Simulation summary

tetragonal MgScTi<sub>2</sub>N (magnesium scandium titanium nitride) in P4/mmm, No. 123 by DFT-LDA -> DOS within ~0.2 eV of E<sub>F</sub> 0.598 states/eV per atom
tetragonal intermetallic AlNb<sub>2</sub>W<sub>3</sub> in P4/mmm, No. 123 by SCAN+rVV10 -> DOS within ~0.2 eV of E<sub>F</sub> 0.658 states/eV per atom
rhombohedral Ca<sub>2</sub>LaO<sub>2</sub> (calcium lanthanum oxide) in R-3m, No. 166 by HSE12 -> DOS within ~0.2 eV of E<sub>F</sub> 0.306 states/eV per atom
Mo2IrRh in P4/mmm by AM05 -> DOS within ~0.2 eV of E<sub>F</sub> 0.527 states/eV per atom, mean Fermi velocity ⟨v<sub>F</sub>⟩ 6.852 10⁵ m/s